First-principles data

N replacing O in the TiN(111)/m-HfO₂(001)/TiN(111) MIM stack, 1.1 Å from the electrode's outer plane at interface 1, at a site bonded to 2 Hf + 1 Ti, 6.3×10¹³ per cm²
functional: LAK
remark: one site in one model; the defect moves or rebonds away from this site; not checked against measurements
E_f at the electrode's EF (N₂ and O₂ molecule references): 2.93 eV